With DFT (LDA), we obtain for ThAl₄C₄ (I4/m) a magnetic moment of 0.00 μB/atom.
With HSEsol, we obtain for K₂ZnAs₂ (C2/c) a magnetic moment of 0.00 μB/atom.
With DFT-r2SCAN, we obtain for TaVOs (I4mm) a magnetic moment of 0.00 μB/atom.
With r2SCAN+rVV10, we obtain for CuNb2Se4 (P3m1) a magnetic moment of 0.00 μB/atom.
With HSEsol, we obtain for TlAlSiTe₄ (I222) a magnetic moment of 0.00 μB/atom.
Calculations on SrMg₅N₄ (P3̄m1) with DFT-r2SCAN yield a magnetic moment of 0.00 μB/atom.
Calculations on Li5Ga2 (R-3m) with DFT-PBE yield a magnetic moment of 0.00 μB/atom.
Calculations on Gd₄Mg₃Au₉ (Pm3̄m) with DFT-PBE yield a magnetic moment of 0.92 μB/atom.